## In2GaAsSb2 in Imm2, Cd-on-In substitution, Cd doping level: 10%
DFT-PBEsol results
calculated energy separation between the highest filled and lowest empty states: 0.000 eV

## Ge3Si in P-4m2
DFT (LDA) results
calculated energy separation between the highest filled and lowest empty states: 0.169 eV

## NiSi3P4 in Fmm2, neutral P-on-Ni antisite, under +0.75% of biaxial strain in the (110) plane, 32-atom cell
DFT-PBE results
calculated energy separation between the highest filled and lowest empty states: 0.000 eV

## YSc5N6 in C2/m, neutral interstitial N, 24-atom simulation cell
DFT-PBE results
calculated energy separation between the highest filled and lowest empty states: 0.000 eV

## zinc-blende InSb in F-43m, Pb substituting for In, 1 in 16
DFT-r2SCAN results
calculated energy separation between the highest filled and lowest empty states: 0.000 eV

## In3Ga2As3Sb2 in Cm, neutral vacancy on the Sb sublattice (next to 4 In), 30-atom simulation cell
WC results
remark: doubtful: the moment doesn't fit the electron count, so bands are partly filled on this k-mesh
calculated energy separation between the highest filled and lowest empty states: 0.000 eV

## Cd5ZnSe6 in R3, neutral vacancy on the Se sublattice (site 1 of 4), 24-atom simulation cell
HSE06@PBE results
calculated energy separation between the highest filled and lowest empty states: 1.716 eV

## rock-salt PbSe in Fm-3m, Ga-on-Pb substitution, 1 in every 16 substituted
DFT-r2SCAN results
calculated energy separation between the highest filled and lowest empty states: 0.000 eV

## Mg2HgS2Se in P3m1, Sb-on-Se substitution, 1 in every 4 substituted
DFT-HSE06 results
calculated energy separation between the highest filled and lowest empty states: 0.000 eV

## Ti2N2O in Cmc21, neutral N interstitial, 30-atom cell
r2SCAN0 results
calculated energy separation between the highest filled and lowest empty states: 2.654 eV
total spin moment per cell: 1 μ_B
maximum atom-resolved spin moment: 0.189 μ_B

## AlSb in P3m1, neutral vacancy on the Al sublattice, 36-atom supercell at +1% (0001) epitaxial strain
HSEsol results
calculated energy separation between the highest filled and lowest empty states: 0.048 eV
maximum atom-resolved spin moment: 0.268 μ_B

## Hg3S2Te in P3m1, Zn-on-Hg substitution (next to 3 S and 1 Te), 1 in every 12 substituted
DFT-PBEsol results
calculated energy separation between the highest filled and lowest empty states: 0.000 eV